## Na2CN2 (disodium cyanamide) (C2/m, monoclinic)
hybrid DFT (HSE06) results
calculated band gap: 4.52 eV